formula; space group; system; theory; substitutional energy [eV]
Ga1 Sc3 Zn2; P-3m1; point defect Zr_Sc (8-fold site), 1 in 18; PET-MAD-S 1.6 (machine-learned potential); 0.39